DFT results

- Zr4AsP [Imma, No. 74]: LDA (remark: doubtful: it includes the strain energy of another functional's geometry) E_mix (ref. Zr2As and Zr2P, both P4/nmm) 6.975 meV/atom